According to HSE06 on r2SCAN geometries, a Ga atom (bonded to 4 O; 3.04 Å from the defect) at an O vacancy (charge +2; the missing O was bonded to 1 In, 1 Ga and 1 Zn; nearest metals Zn at 2.2 Å, Ga at 3.0 Å, Zn at 3.4 Å, In at 3.4 Å and Zn at 3.4 Å) in InGaZnO₄ in a low-density amorphous state at 5.24 g/cm³ (remark: such values missed their lab check; a learned potential made the glass; the structure isn't a minimum in HSE06; includes a lasting rearrangement of the glass) has a NQCC C_Q for Ga-71 of 24.5 MHz.